crystal, space group, system, functional, remark, result
zincite (zinc(II) oxide), -, "Mg(Zn)–V(Zn) complex, charge +1, spin 3/2, about Cs symmetry, nucleus: Zn with 4 O at 1.94 to 2.00 Å, 2.0 Å from the atom with the most spin, mean of 2 alike, the higher in isotropic coupling's size of 2 such", r²SCAN on HSE06 geometries, -, eQV_zz/h (⁶⁷Zn) 12.8 MHz; Voronoi spin population of the atom 0.013 electrons
IGZO (InGaZnO4), #10, "W(In)–V(Zn) complex, Ga and Zn ordered in rows, charge +2, spin 1/2, on the In site with 6 O at a mean 2.19 Å, about C1 symmetry, nucleus: Zn with 4 O at 1.97 to 2.00 Å, 2.0 Å from the atom with the most spin", hybrid DFT (HSE06), not fully relaxed, eQV_zz/h (⁶⁷Zn) 10.5 MHz; asymmetry parameter of the electric-field-gradient (EFG) tensor 0.58; Voronoi spin population of the atom 0.000 electrons; l = 0 projected spin population in the atom's PAW sphere -0.004 electrons; p-orbital spin population in the atom's PAW sphere -0.006 electrons; d-orbital spin population in the atom's PAW sphere 0.008 electrons